DFT results

Q: What does ωB97M-V//ωB97X-D3(BJ) give for the reactant complex of the gas-phase abstraction Pt(CH3)3Cp + CH3 → Pt(CH2)(CH3)2Cp + CH4 (doublet) (remark: not checked against measurements)?
A: The relative enthalpy at 298 K (vs. separated reactants) is -3.1 kJ mol⁻¹.